DFT results

## WS2, recoiling S atom, 2H polytype, bonded to 3 W, 150-atom cell at 0 K, at r2SCAN+rVV10's lattice, kicked along [-0.18 -0.82 1 0.12], 50° from pointing at a bonded neighbour, on a line that passes 0.8 Å from the W atom 3.9 Å ahead, one trajectory after a recoil of 11.9 eV
r²SCAN molecular dynamics results
residual misplaced atom count (interstitial, shifted or anti-site): 2
N_repl (same-species replacements): 0.00
final PKA displacement: 2.0 Å